Relaxed structures from a DFT study of S on Rh's site at the 1/2⟨110⟩ edge dislocation in Rh (Fm-3m)

They can include metastable forms and reference structures, such as a clean host or a free molecule. Learned potentials proposed many of the starting structures, and made any amorphous part.

The defect in the perfect supercell (Rh287S), relaxed in PBEsol with the first 46 atoms held:
288
Lattice="21.3903 0 0 10.6951 19.6482 0 0 0 9.2623" pbc="T T T"
Rh 5.348 6.549 0
Rh 8.021 6.549 0
Rh 10.695 6.549 0
Rh 13.369 6.549 0
Rh 9.358 2.183 0.772
Rh 17.38 8.733 0.772
Rh 22.727 8.733 0.772
Rh 20.053 15.282 0.772
Rh 8.021 4.366 1.544
Rh 10.695 4.366 1.544
Rh 18.717 10.916 1.544
Rh 21.39 10.916 1.544
Rh 9.358 0 2.316
Rh 6.685 6.549 2.316
Rh 9.358 6.549 2.316
Rh 12.032 6.549 2.316
Rh 20.053 13.099 2.316
Rh 16.043 8.733 3.087
Rh 18.717 8.733 3.087
Rh 21.39 8.733 3.087
Rh 24.064 8.733 3.087
Rh 9.358 4.366 3.859
Rh 20.053 10.916 3.859
Rh 5.348 6.549 4.631
Rh 8.021 6.549 4.631
Rh 10.695 6.549 4.631
Rh 13.369 6.549 4.631
Rh 9.358 2.183 5.403
Rh 17.38 8.733 5.403
Rh 22.727 8.733 5.403
Rh 20.053 15.282 5.403
Rh 8.021 4.366 6.175
Rh 10.695 4.366 6.175
Rh 18.717 10.916 6.175
Rh 21.39 10.916 6.175
Rh 9.358 0 6.947
Rh 6.685 6.549 6.947
Rh 9.358 6.549 6.947
Rh 12.032 6.549 6.947
Rh 20.053 13.099 6.947
Rh 16.043 8.733 7.719
Rh 18.717 8.733 7.719
Rh 21.39 8.733 7.719
Rh 24.064 8.733 7.719
Rh 9.358 4.366 8.49
Rh 20.053 10.916 8.49
Rh 2.675 0.002 0.004
Rh 5.348 0.001 0.001
Rh 8.022 -0.001 0.001
Rh 10.694 -0.001 0
Rh 13.368 0.002 0.002
Rh 16.041 0.002 0.003
Rh 16.043 6.551 0
Rh 18.716 6.551 0.001
Rh 21.39 6.551 0.001
Rh 24.064 6.551 0
Rh 16.042 13.099 0
Rh 18.716 13.099 0
Rh 21.39 13.099 0
Rh 24.064 13.098 0
Rh 1.346 2.2 0.78
Rh 4.013 2.183 0.773
Rh 6.685 2.183 0.773
Rh 12.031 2.183 0.773
Rh 14.703 2.184 0.773
Rh 17.372 2.197 0.779
Rh 20.053 2.2 0.775
Rh 6.684 8.731 0.772
Rh 9.358 8.73 0.772
Rh 12.032 8.731 0.772
Rh 14.706 8.732 0.772
Rh 20.054 8.734 0.771
Rh 25.401 8.732 0.772
Rh 9.356 15.261 0.757
Rh 12.028 15.275 0.758
Rh 14.706 15.283 0.771
Rh 17.38 15.282 0.772
Rh 22.726 15.281 0.772
Rh 25.402 15.283 0.77
Rh 28.079 15.276 0.756
Rh 2.677 4.372 1.547
Rh 5.349 4.367 1.545
Rh 13.367 4.367 1.544
Rh 16.04 4.37 1.546
Rh 18.716 4.37 1.546
Rh 21.391 4.371 1.546
Rh 8.021 10.912 1.543
Rh 10.696 10.912 1.543
Rh 13.369 10.914 1.543
Rh 16.043 10.916 1.544
Rh 24.064 10.915 1.544
Rh 26.738 10.915 1.543
Rh 16.043 17.465 1.545
Rh 18.717 17.465 1.544
Rh 21.389 17.465 1.543
Rh 24.064 17.464 1.545
Rh 29.401 17.456 1.546
Rh 10.707 17.456 1.554
Rh 13.364 17.466 1.556
Rh 26.743 17.466 1.555
Rh 1.347 0.008 2.324
Rh 4.014 0 2.317
Rh 6.685 0 2.316
Rh 12.031 0 2.316
Rh 14.703 0.001 2.316
Rh 17.369 0.008 2.322
Rh 20.052 0.011 2.332
Rh 4.01 6.548 2.316
Rh 14.707 6.548 2.316
Rh 20.054 6.549 2.318
Rh 17.38 6.551 2.317
Rh 22.727 6.551 2.317
Rh 9.358 13.095 2.318
Rh 12.031 13.098 2.314
Rh 14.706 13.099 2.314
Rh 17.38 13.099 2.316
Rh 22.727 13.099 2.315
Rh 25.401 13.098 2.315
Rh 28.076 13.099 2.314
Rh 2.677 2.185 3.091
Rh 5.348 2.183 3.09
Rh 8.021 2.183 3.088
Rh 10.695 2.183 3.087
Rh 13.368 2.183 3.089
Rh 16.04 2.185 3.091
Rh 18.715 2.185 3.086
Rh 21.393 2.186 3.086
Rh 5.348 8.733 3.088
Rh 8.021 8.732 3.087
Rh 10.695 8.732 3.087
Rh 13.369 8.732 3.088
Rh 10.697 15.283 3.089
Rh 13.369 15.279 3.084
Rh 16.044 15.281 3.087
Rh 18.717 15.282 3.087
Rh 21.39 15.282 3.087
Rh 24.064 15.281 3.086
Rh 26.738 15.281 3.084
Rh 29.412 15.284 3.088
Rh 4.012 4.367 3.862
Rh 6.685 4.366 3.861
Rh 12.031 4.366 3.86
Rh 14.704 4.367 3.861
Rh 17.378 4.369 3.862
Rh 20.054 4.362 3.866
Rh 22.73 4.369 3.862
Rh 6.684 10.916 3.858
Rh 9.358 10.922 3.855
Rh 12.032 10.915 3.858
Rh 14.706 10.915 3.859
Rh 17.38 10.916 3.859
Rh 22.727 10.916 3.859
Rh 25.401 10.915 3.86
Rh 12.042 17.466 3.873
Rh 14.711 17.463 3.86
Rh 17.381 17.465 3.86
Rh 20.053 17.465 3.86
Rh 22.726 17.465 3.861
Rh 25.396 17.464 3.859
Rh 28.066 17.466 3.868
Rh 30.749 17.463 3.872
Rh -0.001 -0.001 4.629
Rh 2.676 -0.001 4.633
Rh 5.348 0 4.633
Rh 8.021 0 4.632
Rh 10.695 0 4.632
Rh 13.368 0 4.632
Rh 16.04 -0.001 4.632
Rh 18.717 -0.002 4.629
Rh 16.043 6.549 4.632
Rh 24.064 6.549 4.632
Rh 18.717 6.55 4.632
Rh 21.39 6.55 4.632
Rh 8.019 13.098 4.632
Rh 10.696 13.099 4.632
Rh 13.371 13.098 4.628
Rh 16.044 13.098 4.63
Rh 18.716 13.099 4.631
Rh 21.389 13.099 4.631
Rh 24.062 13.098 4.63
Rh 26.735 13.098 4.628
Rh 1.337 2.182 5.405
Rh 4.011 2.183 5.406
Rh 6.684 2.183 5.404
Rh 12.032 2.183 5.404
Rh 14.705 2.183 5.405
Rh 17.379 2.183 5.405
Rh 20.053 2.187 5.404
Rh 6.683 8.732 5.402
Rh 9.358 8.733 5.4
Rh 12.033 8.732 5.403
Rh 14.705 8.734 5.403
Rh 20.053 8.733 5.403
Rh 25.401 8.733 5.403
Rh 9.358 15.285 5.413
Rh 12.035 15.278 5.403
Rh 14.707 15.281 5.403
Rh 17.381 15.281 5.404
Rh 22.725 15.281 5.403
Rh 25.399 15.28 5.402
Rh 28.071 15.279 5.402
Rh 2.674 4.366 6.177
Rh 5.348 4.367 6.176
Rh 13.369 4.367 6.176
Rh 16.042 4.366 6.177
Rh 18.715 4.367 6.177
Rh 21.391 4.368 6.178
Rh 8.022 10.911 6.174
Rh 10.693 10.911 6.174
Rh 13.364 10.923 6.177
Rh 16.043 10.914 6.175
Rh 24.064 10.914 6.174
Rh 26.742 10.922 6.177
Rh 10.697 17.456 6.167
Rh 13.375 17.46 6.179
Rh 16.046 17.464 6.172
Rh 18.717 17.465 6.177
Rh 21.39 17.465 6.175
Rh 24.06 17.465 6.171
Rh 26.733 17.46 6.177
Rh 29.409 17.455 6.168
Rh 6.685 0.001 6.948
Rh 12.031 0 6.948
Rh 14.705 -0.001 6.949
Rh 17.38 6.55 6.947
Rh 22.727 6.55 6.947
Rh 4.011 6.55 6.947
Rh 14.705 6.551 6.947
Rh 20.054 6.551 6.947
Rh 9.357 13.094 6.947
Rh 12.034 13.093 6.945
Rh 14.708 13.097 6.945
Rh 17.38 13.098 6.946
Rh 22.727 13.098 6.946
Rh 25.397 13.098 6.945
Rh 28.071 13.092 6.945
Rh 12.029 19.637 6.94
Rh 28.077 19.637 6.94
Rh 30.749 19.637 6.927
Rh 4.011 -0.001 6.95
Rh 2.672 2.182 7.721
Rh 5.348 2.184 7.72
Rh 8.022 2.183 7.719
Rh 10.695 2.183 7.719
Rh 13.369 2.183 7.72
Rh 16.044 2.181 7.721
Rh 18.716 2.184 7.721
Rh 21.392 2.186 7.722
Rh 5.347 8.731 7.718
Rh 8.021 8.731 7.718
Rh 10.695 8.73 7.718
Rh 13.369 8.732 7.718
Rh 10.694 15.273 7.709
Rh 13.371 15.279 7.716
Rh 16.044 15.279 7.718
Rh 18.717 15.283 7.719
Rh 21.39 15.283 7.719
Rh 24.063 15.28 7.717
Rh 26.736 15.279 7.715
Rh 29.409 15.271 7.708
Rh 4.011 4.367 8.492
Rh 6.685 4.366 8.491
Rh 12.031 4.366 8.491
Rh 14.705 4.367 8.491
Rh 17.379 4.368 8.491
Rh 20.053 4.368 8.491
Rh 22.728 4.369 8.491
Rh 6.684 10.911 8.491
Rh 9.358 10.914 8.49
Rh 12.031 10.911 8.491
Rh 14.706 10.915 8.491
Rh 17.379 10.916 8.491
Rh 22.727 10.916 8.491
Rh 25.4 10.915 8.491
Rh 12.038 17.45 8.472
Rh 14.708 17.465 8.491
Rh 17.37 17.465 8.491
Rh 20.053 17.465 8.49
Rh 22.737 17.465 8.493
Rh 25.398 17.465 8.49
Rh 28.063 17.451 8.473
S 30.772 17.768 8.895
Rh 0.015 0.018 9.26
Rh 18.702 0.012 9.259
Rh 8.022 13.093 9.26
Rh 10.692 13.095 9.26
Rh 13.369 13.096 9.26
Rh 26.737 13.096 9.261

The defect in the perfect supercell (Rh287S), relaxed in PBEsol with the first 44 atoms held:
288
Lattice="21.3903 0 0 10.6951 19.6482 0 0 0 9.2623" pbc="T T T"
Rh 5.348 6.549 0
Rh 8.021 6.549 0
Rh 10.695 6.549 0
Rh 13.369 6.549 0
Rh 9.358 2.183 0.772
Rh 17.38 8.733 0.772
Rh 20.053 8.733 0.772
Rh 22.727 8.733 0.772
Rh 8.021 4.366 1.544
Rh 10.695 4.366 1.544
Rh 18.717 10.916 1.544
Rh 21.39 10.916 1.544
Rh 6.685 6.549 2.316
Rh 12.032 6.549 2.316
Rh 20.053 13.099 2.316
Rh 8.021 2.183 3.087
Rh 16.043 8.733 3.087
Rh 18.717 8.733 3.087
Rh 21.39 8.733 3.087
Rh 6.685 4.366 3.859
Rh 9.358 4.366 3.859
Rh 20.053 10.916 3.859
Rh 5.348 6.549 4.631
Rh 8.021 6.549 4.631
Rh 10.695 6.549 4.631
Rh 13.369 6.549 4.631
Rh 9.358 2.183 5.403
Rh 17.38 8.733 5.403
Rh 20.053 8.733 5.403
Rh 22.727 8.733 5.403
Rh 8.021 4.366 6.175
Rh 10.695 4.366 6.175
Rh 18.717 10.916 6.175
Rh 21.39 10.916 6.175
Rh 6.685 6.549 6.947
Rh 12.032 6.549 6.947
Rh 20.053 13.099 6.947
Rh 8.021 2.183 7.719
Rh 16.043 8.733 7.719
Rh 18.717 8.733 7.719
Rh 21.39 8.733 7.719
Rh 6.685 4.366 8.49
Rh 9.358 4.366 8.49
Rh 20.053 10.916 8.49
Rh 2.676 0.002 0
Rh 5.349 0.002 0
Rh 8.021 -0.001 0
Rh 10.693 0.001 0.001
Rh 13.367 0.002 0.001
Rh 16.041 -0.002 0
Rh 16.043 6.549 0
Rh 18.716 6.551 0
Rh 21.391 6.551 0.001
Rh 24.065 6.55 0.001
Rh 8.017 13.082 0.003
Rh 10.693 13.098 0.003
Rh 16.042 13.099 0
Rh 18.716 13.099 0
Rh 21.389 13.099 0
Rh 24.062 13.097 0.001
Rh 26.736 13.096 0.001
Rh 1.341 2.19 0.77
Rh 4.015 2.184 0.771
Rh 6.685 2.184 0.772
Rh 12.032 2.183 0.772
Rh 14.704 2.182 0.772
Rh 17.378 2.187 0.771
Rh 20.055 2.189 0.767
Rh 6.684 8.731 0.773
Rh 9.358 8.731 0.773
Rh 12.032 8.733 0.772
Rh 14.706 8.731 0.772
Rh 25.401 8.731 0.773
Rh 9.367 15.268 0.783
Rh 12.038 15.294 0.764
Rh 14.708 15.285 0.769
Rh 17.38 15.282 0.772
Rh 20.052 15.282 0.772
Rh 22.724 15.281 0.773
Rh 25.398 15.282 0.772
Rh 28.06 15.269 0.782
Rh 2.67 4.36 1.54
Rh 5.348 4.367 1.544
Rh 13.369 4.367 1.544
Rh 16.046 4.359 1.542
Rh 18.718 4.37 1.543
Rh 21.39 4.371 1.543
Rh 8.021 10.912 1.546
Rh 10.696 10.915 1.545
Rh 13.369 10.916 1.544
Rh 16.042 10.916 1.544
Rh 24.064 10.914 1.544
Rh 26.737 10.914 1.545
Rh 10.714 17.481 1.534
Rh 16.045 17.466 1.546
Rh 18.716 17.465 1.543
Rh 21.387 17.465 1.545
Rh 24.061 17.466 1.546
Rh 13.367 17.47 1.55
Rh 26.728 17.467 1.56
Rh 29.41 17.474 1.556
Rh 1.342 0.003 2.311
Rh 4.014 0.002 2.314
Rh 6.686 0.001 2.316
Rh 9.357 0.001 2.316
Rh 12.031 0 2.316
Rh 14.704 0.002 2.316
Rh 17.379 0 2.314
Rh 20.064 0.006 2.302
Rh 4.01 6.548 2.315
Rh 9.359 6.549 2.315
Rh 14.708 6.547 2.315
Rh 17.38 6.55 2.315
Rh 20.054 6.549 2.317
Rh 22.729 6.55 2.316
Rh 9.356 13.085 2.327
Rh 12.031 13.101 2.315
Rh 14.705 13.1 2.315
Rh 17.38 13.099 2.315
Rh 22.726 13.098 2.316
Rh 25.4 13.098 2.317
Rh 28.075 13.098 2.319
Rh 2.677 2.184 3.088
Rh 5.349 2.184 3.088
Rh 10.695 2.183 3.087
Rh 13.368 2.183 3.088
Rh 16.043 2.181 3.089
Rh 18.717 2.184 3.081
Rh 21.394 2.186 3.082
Rh 5.348 8.733 3.089
Rh 8.021 8.73 3.088
Rh 10.696 8.731 3.087
Rh 13.369 8.733 3.088
Rh 24.064 8.732 3.088
Rh 10.695 15.282 3.088
Rh 13.371 15.282 3.085
Rh 16.044 15.282 3.086
Rh 18.716 15.282 3.087
Rh 21.39 15.282 3.088
Rh 24.062 15.281 3.088
Rh 26.736 15.281 3.091
Rh 29.41 15.277 3.103
Rh 4.011 4.368 3.858
Rh 12.032 4.366 3.86
Rh 14.706 4.367 3.859
Rh 17.379 4.367 3.86
Rh 20.054 4.359 3.863
Rh 22.729 4.367 3.859
Rh 6.683 10.913 3.861
Rh 9.358 10.912 3.863
Rh 12.032 10.915 3.86
Rh 14.706 10.916 3.86
Rh 17.379 10.916 3.859
Rh 22.727 10.916 3.859
Rh 25.399 10.915 3.859
Rh 12.038 17.466 3.858
Rh 14.712 17.466 3.858
Rh 17.381 17.465 3.858
Rh 20.052 17.465 3.86
Rh 22.725 17.466 3.862
Rh 25.396 17.466 3.863
Rh 28.062 17.463 3.87
Rh 30.747 17.468 3.857
Rh 0.001 0.002 4.625
Rh 2.676 0.002 4.63
Rh 5.348 0.001 4.632
Rh 8.022 0.001 4.631
Rh 10.695 0 4.632
Rh 13.368 0 4.633
Rh 16.044 0.001 4.633
Rh 18.719 -0.001 4.625
Rh 16.043 6.549 4.63
Rh 18.717 6.55 4.63
Rh 24.065 6.55 4.631
Rh 21.391 6.55 4.63
Rh 8.021 13.098 4.637
Rh 10.697 13.099 4.634
Rh 13.371 13.099 4.629
Rh 16.043 13.099 4.63
Rh 18.716 13.099 4.631
Rh 21.39 13.099 4.631
Rh 24.062 13.099 4.632
Rh 26.736 13.098 4.632
Rh 1.337 2.183 5.401
Rh 4.01 2.184 5.403
Rh 6.685 2.183 5.403
Rh 12.032 2.183 5.403
Rh 14.706 2.182 5.404
Rh 17.381 2.184 5.402
Rh 20.054 2.188 5.398
Rh 6.684 8.73 5.404
Rh 9.358 8.734 5.402
Rh 12.033 8.732 5.403
Rh 14.705 8.735 5.403
Rh 25.402 8.733 5.404
Rh 9.37 15.294 5.405
Rh 12.037 15.281 5.403
Rh 14.707 15.282 5.402
Rh 17.38 15.281 5.403
Rh 20.052 15.282 5.403
Rh 22.725 15.282 5.404
Rh 25.398 15.282 5.404
Rh 28.072 15.279 5.409
Rh 2.674 4.367 6.174
Rh 5.347 4.367 6.174
Rh 13.369 4.366 6.175
Rh 16.042 4.367 6.175
Rh 18.716 4.37 6.174
Rh 21.392 4.371 6.174
Rh 8.021 10.913 6.177
Rh 10.694 10.915 6.177
Rh 13.365 10.922 6.178
Rh 16.043 10.915 6.175
Rh 24.062 10.914 6.175
Rh 26.735 10.91 6.174
Rh 10.705 17.476 6.168
Rh 13.368 17.464 6.166
Rh 16.045 17.466 6.171
Rh 18.716 17.465 6.176
Rh 21.387 17.465 6.174
Rh 24.06 17.466 6.174
Rh 26.734 17.464 6.182
Rh 29.428 17.481 6.163
Rh 4.011 0 6.947
Rh 6.685 0.001 6.946
Rh 9.357 0 6.947
Rh 12.03 0 6.948
Rh 14.707 -0.001 6.949
Rh 17.394 0.006 6.944
Rh 20.065 0.009 6.939
Rh 4.011 6.549 6.946
Rh 9.358 6.549 6.947
Rh 14.705 6.551 6.946
Rh 17.38 6.55 6.945
Rh 20.053 6.551 6.946
Rh 22.728 6.551 6.946
Rh 9.355 13.097 6.95
Rh 12.033 13.096 6.947
Rh 14.708 13.098 6.946
Rh 17.38 13.099 6.946
Rh 22.726 13.098 6.947
Rh 25.397 13.097 6.947
Rh 28.063 13.082 6.947
Rh 12.025 19.644 6.95
Rh 2.674 2.184 7.717
Rh 5.348 2.184 7.717
Rh 10.695 2.183 7.719
Rh 13.369 2.183 7.718
Rh 16.044 2.183 7.719
Rh 18.721 2.187 7.717
Rh 21.391 2.188 7.716
Rh 5.347 8.73 7.72
Rh 8.022 8.73 7.719
Rh 10.695 8.731 7.719
Rh 13.369 8.733 7.718
Rh 24.063 8.732 7.719
Rh 10.715 15.294 7.709
Rh 13.373 15.283 7.715
Rh 16.045 15.281 7.716
Rh 18.716 15.283 7.719
Rh 21.387 15.282 7.719
Rh 24.06 15.281 7.72
Rh 26.724 15.275 7.717
Rh 29.406 15.266 7.708
Rh 4.012 4.367 8.489
Rh 12.032 4.366 8.491
Rh 14.705 4.366 8.49
Rh 17.38 4.369 8.489
Rh 20.054 4.368 8.489
Rh 22.728 4.37 8.488
Rh 6.683 10.911 8.492
Rh 9.359 10.914 8.491
Rh 12.031 10.915 8.493
Rh 14.706 10.915 8.492
Rh 17.379 10.916 8.491
Rh 22.727 10.916 8.491
Rh 25.399 10.914 8.491
Rh 12.045 17.475 8.483
Rh 14.709 17.467 8.488
Rh 17.368 17.465 8.489
Rh 20.053 17.465 8.491
Rh 22.724 17.465 8.493
Rh 25.384 17.463 8.493
Rh 28.058 17.474 8.488
S 30.39 17.162 8.69
Rh 0.011 0.011 9.254
Rh 18.731 0.021 9.252
Rh 13.368 13.1 9.261
